Computed values

Q: What does LDA give for ZnGa2SiAs2P2 (Fmm2)?
A: The mixing enthalpy with respect to I$\bar{4}$2m ZnGa$_{2}$SiAs$_{4}$ and I$\bar{4}$2m ZnGa$_{2}$SiP$_{4}$ is 7.152 meV per atom and the Γ-point frequency of the computational cell's topmost phonon branch is 453.2 cm^-1.